Computed values

[PBE+D3(BJ)] monoclinic Br1 Cl3 I2 Ti2 (space group #6): mean distance from I to its 2 nearest neighbours = 2.789 Å, mean distance from Br to its 2 nearest neighbours = 2.552 Å
[Stillinger-Weber (force field)] cubic ordered Zn₀.₂₅Hg₀.₇₅Te (space group #215): volume = 32 Å³/atom
[LDA] rhombohedral ordered Hg₀.₈Zn₀.₂S (space group #160), (11-20)-oriented surface, 6.2 Å thick: electron affinity = 4.8 eV
[GGA-PBE] tetragonal O8 Si2 Ta1 Y1 (space group #119): lattice constant a = 6.727 Å, lattice constant c = 5.987 Å, density = 5.565 g/cm³, mean distance to the nearest neighbour = 1.732 Å, mean distance from Si to its 4 nearest neighbours = 1.645 Å
[PBE0@PBE] MgTa2O6 (space group P42/mnm), (001) surface, 13.8 Å film: electron affinity = 3.7 eV
[HSE] Ge3Si (space group P3m1), (11-20) surface, 5.9 Å film, hydrogen-capped: computed band gap = 2.7 eV
[GGA-PBE] tetragonal B2 Cr1 Zr2 (space group #127) (remark: not the ground state): density of states within about 0.4 eV of the Fermi level = 0.694 states/eV per atom, spin polarisation near the Fermi level = -36.20 %, largest spin moment on one atom = 0.975 μB
[GGA-PBE] trigonal Cd3 Hg1 Se6 Zn2 (space group #156): lattice constant a = 4.272 Å, lattice constant c = 21.16 Å
[r2SCAN+rVV10] tetragonal Co1 O4 Sr1 Y1 (space group #107), (1 0 0)-oriented surface, 7.4 Å thick: ionization energy = 3.4 eV
[PBE+D3] CuPt-ordered GaAs₀.₅Sb₀.₅ (space group #160), point defect P_As, 1 of 7 replaced (remark: doubtful: it includes the strain energy of another functional's geometry): substitution energy = 0.0 eV
[r²SCAN] tetragonal Ga1 Li1 Mg6 O8 (space group #123), neutral point defect Ga_Mg (site 3 of 3), 32-atom simulation cell: computed widest gap near the Fermi level = 2.591 eV, computed gap between filled and empty levels = 0.000 eV
[LDA] orthorhombic Ca1 Ir1 O3 (space group #63), neutral point defect Bᵢ, 30-atom supercell, referenced to the pure elements (remark: doubtful: it includes the strain energy of another functional's geometry): defect formation energy = -1.2 eV
[PET-OMAD-S (machine-learned potential)] monoclinic Ti1 W3 (space group #12), (1 0 0)-oriented surface, 8.9 Å thick: surface energy = 3.2 J/m2
[GGA-PBE] Ag (space group R-3m), (0001) surface, 7.0 Å film (remark: doubtful): density of states within about 0.2 eV of the Fermi level = 0.305 states/eV per atom
[PBE+D3(BJ)] trigonal Br3 Cl3 Ti1 Zr1 (space group #157): density of states within about 0.4 eV of the Fermi level = 0.391 states/eV per atom, spin polarisation near the Fermi level = 56.54 %, largest spin moment on one atom = 0.455 μB
[GGA-PBEsol] orthorhombic ordered PtGe₀.₅Si₀.₅ (space group #31), (1 0 0)-oriented surface, 7.3 Å thick (remark: doubtful): density of states within about 0.2 eV of the Fermi level = 0.407 states/eV per atom
[GGA-PBE] cubic Ni1 Si1 V1 (space group #216), (1 1 0)-oriented surface, 7.8 Å thick: surface energy = 1.9 J/m2
[GGA-PBEsol] B2 TiRu: density of states within about 0.4 eV of the Fermi level = 0.290 states/eV per atom
[GGA-PBE] rhombohedral C1 Ga4 (space group #166): energy of formation = 0.3 eV/atom
[LDA] tetragonal La1 Ni1 Si1 (space group #109), (1 1 0)-oriented surface, 7.3 Å thick: surface energy = 1.4 J/m2
[GGA-PBEsol] tetragonal LaOF, neutral point defect Va_F, 24-atom simulation cell: mean outward shift of the defect site's first shell of neighbours = -0.006 Å, largest shift of a host atom = 0.036 Å
[GGA-PBEsol] MgHgZn2S4 (space group P3m1), N substituting for S (next to 1 Hg and 3 Zn), 6.25% N: lattice constant a = 3.849 Å, lattice constant c = 12.98 Å, mean distance from the doped site to its 4 nearest neighbours = 2.028 Å, change in volume per atom = -3.321 %
[rSCAN] orthorhombic Ge2 Si1 Sn3 (space group #44): density of states within about 0.4 eV of the Fermi level = 0.083 states/eV per atom
[PET-OMat-S (machine-learned potential)] orthorhombic Mo2 Re1 S8 W1 (space group #25), neutral point defect Wᵢ, 24-atom supercell, referenced to the pure elements (remark: doubtful: it includes the strain energy of another functional's geometry): defect formation energy = 4.0 eV
[GGA-PBE] L10 NiFe, (1 1 0)-oriented surface, 10.7 Å thick (remark: doubtful): spin polarisation near the Fermi level = -72.31 %
[GGA-PBEsol] monoclinic Li1 Ni1 O2 (space group #12): volume = 8 Å³/atom
[revPBE+D3(BJ)] ordered InSe₀.₇₅S₀.₂₅, 2D form: computed band gap = 1.6 eV
[GGA-PBEsol] spinel Mg₂GeO₄, neutral point defect Va_Mg, 28-atom simulation cell: net spin moment of the cell = 2 μB, largest spin moment on one atom = 0.266 μB
[r²SCAN] triclinic Al3 Ga5 S4 Se2 Te2 (space group #1): computed band gap = 1.6 eV
[r²SCAN] monoclinic C3 Ca1 Cd2 N6 (space group #12), (0 1 0)-oriented surface, 10.7 Å thick: ionization energy = 5.5 eV
[GGA-PBE] InGaAlAs3 (space group P3m1), (11-20) surface, 8.3 Å film: ionization energy = 5.1 eV
[PET-OMAD-S (machine-learned potential)] orthorhombic Ge6 Nb1 Ta2 (space group #21): lowest optical phonon at the zone centre (negative if imaginary) = 101.6 cm⁻¹